Computed values

Calculations on a cluster of 4 Mo atoms on the bare (010) surface of α-MoO3 (putative global minimum, unreacted with the surface) with DFT-PBEsol (remark: the same calculation in r2SCAN+rVV10 missed its lab check; an atom lies within the surface; includes a change of depth between the clusters; a larger cell may hold a lower, longer shape; the program warned about an electronic state) yield an energy to split into adsorbed clusters of 2 and 2 atoms of -1.01 eV.
Calculations on Mn_4 cluster adsorbed on Al(111) (putative global minimum, unreacted with the surface) with DFT-PBEsol (remark: the same calculation in r2SCAN+rVV10 missed its lab check; rests on an intact structure that is metastable against reacting with the surface) yield an energy to split into adsorbed clusters of 2 and 2 atoms of 1.22 eV.